{"compound": "orthorhombic AgGe2P3", "space_group": "No. 44", "method": "DFT-HSE06", "remark": "without LO-TO splitting", "highest Γ-point phonon frequency [1/cm]": 418}
{"compound": "trigonal Ca2CdO3", "space_group": "No. 164", "method": "mBEEF", "electron effective mass [m₀]": 0.44}
{"compound": "tetragonal Cr3Al4", "space_group": "No. 139", "system": "-2.4% (001) biaxial strain, out-of-plane dimension fixed", "method": "SCAN+rVV10", "mean density of states in a window of roughly ±0.2 eV centred on EF [states/eV per atom]": 0.318, "degree of spin polarisation around EF [%]": -20.84, "largest local magnetic moment (spin contribution) [μB]": 2.145}
{"compound": "LaFCl2", "space_group": "R3m", "method": "HSE06+D3", "calculated band gap [eV]": 6.0}
{"compound": "rhombohedral Sc4LiCu2Zn", "space_group": "No. 166", "method": "DFT-PBEsol", "cell volume per atom [Å³/atom]": 18}
{"compound": "orthorhombic SrAg3", "space_group": "No. 62", "method": "DFT-PBEsol", "cell volume per atom [Å³/atom]": 23}
{"compound": "triclinic ReSeTe", "space_group": "No. 2", "method": "r²SCAN+D3(BJ)", "remark": "doubtful: it includes the strain energy of another functional's geometry", "ΔEf [eV/atom]": -0.3}
{"compound": "orthorhombic In2Ga2SbTe3", "space_group": "No. 44", "method": "DFT-r2SCAN", "mean density of states in a window of roughly ±0.2 eV centred on EF [states/eV per atom]": 0.323}